Calculated properties

When AlN (P63mc) is measured, the band gap is 6.2 eV (2H, direct). At the rSCAN level, wurtzite AlN (space group P6_3mc, no. 186) shows a calculated minimum direct band gap of 4.965 eV.
According to DFT (PBEsol), ordered Zr0.5Ti0.5C (space group P4/mmm, no. 123) has a volume of 11.4 A^3/atom.
At the DFT (PBEsol) level, CuPt (space group P-6m2, no. 187) shows a stiffness matrix element C13 of 139.8 GPa, a stiffness matrix element C33 of 351.4 GPa, a stiffness matrix element C44 of 51.43 GPa, a Poisson's ratio νH in the Hill approximation of 0.338, a polycrystalline longitudinal elastic wave velocity vl of 4.596 km/s and a transverse sound velocity vt of the polycrystalline aggregate of 2.275 km/s.
According to DFT (PBE), Mg3PbS4 (space group Pm-3m, no. 221) has a near-Fermi-level density of states (DOS, window half-width ≈ 0.4 eV) of 0.036 states/eV per atom.